Task: estimate the r2SCAN meta-GGA result for BaPtP (space group P21/c).
Answer: density 7.98 g/cm³, energy above competing phases 8 meV/atom, cohesive energy 4.94 eV/atom and states at Fermi level 0.04 per eV per atom

Q: What does r2SCAN meta-GGA give for TaReO6 (space group Fm-3m)?
A: The density is 6.91 g/cm³, the energy above competing phases is 33 meV/atom and the cohesive energy is 6.31 eV/atom.

In the lab, Ga2O3 (R-3c) shows a density of 6.44 g/cm³ (α, X-ray density). In the lab, Ga2O3 (β, monoclinic, C2/m) shows a cohesive energy of 4.9031 eV per atom (0 K).
Q: What does r2SCAN meta-GGA give for alpha-gallia (space group #167)?
A: The density is 6.46 g/cm³, the energy above competing phases is 18 meV/atom and the cohesive energy is 4.91 eV/atom.

Q: What does r2SCAN+rVV10 give for B3 Cd2 Ir4 (space group #25)?
A: The density is 14.54 g/cm³, the cohesive energy is 5.99 eV/atom and the states at Fermi level is 0.234 per eV per atom.

Q: What does r2SCAN meta-GGA give for Ba1 Cd1 F6 Zn1 (space group #36)?
A: The density is 5.52 g/cm³, the energy above competing phases is 28 meV/atom and the cohesive energy is 4.17 eV/atom.

Task: estimate the r2SCAN+rVV10 result for Cl1 I5 Mg3 (space group #157).
Answer: density 4.18 g/cm³, energy above competing phases 21 meV/atom and cohesive energy 2.93 eV/atom

Q: What does r2SCAN meta-GGA give for Ru1 Sn1 Th1 (space group #62)?
A: The density is 10.96 g/cm³, the cohesive energy is 5.75 eV/atom and the states at Fermi level is 0.351 per eV per atom.

Experiment gives Be5 Sc1 (P6/mmm) a density of 2.381 g/cm³ (X-ray density).
Q: What does r2SCAN meta-GGA give for Be5 Sc1 (space group #191)?
A: The density is 2.39 g/cm³, the energy above competing phases is -36 meV/atom, the cohesive energy is 4.05 eV/atom and the states at Fermi level is 0.24 per eV per atom.

Task: estimate the r2SCAN meta-GGA result for Be2 La1 Pt3 (space group #191).
Answer: density 13.14 g/cm³, energy above competing phases -39 meV/atom, cohesive energy 5.78 eV/atom and states at Fermi level 0.30 per eV per atom

Task: estimate the optB86b-vdW result for Tl3GaS3 (space group P-1).
Answer: density 6.89 g/cm³ and energy above competing phases 22 meV/atom

Q: What does DFT (PBEsol) give for Pa9 Th1 (space group #129)?
A: The density is 15.91 g/cm³ and the states at Fermi level is 2.45 per eV per atom.

Task: estimate the r2SCAN+rVV10 result for AlGeTaN4 (space group P21/m) (no spin).
Answer: density 6.99 g/cm³ and cohesive energy 6.00 eV/atom